DFT results

Crystal	Symmetry	System	Theory	Energy in RPBE above the lower structure in its try's report [meV per atom]
cubic Zr2RePd	Fm-3m	compare: structure	RPBE against the same structure	55
orthorhombic Na3VO4	Pnma	compare: structure	RPBE against the same structure	5